First-principles data

| Compound | Symmetry | System | Theory | Result |
|---|---|---|---|---|
| ordered CoGa0.75Al0.25 | R-3m | at 3 GPa | HSEsol | density of states within about 0.2 eV of the Fermi level 0.241 states/eV per atom |
| SnHg3S4 | P-43m | - | LDA | electron effective mass 0.27 electron masses |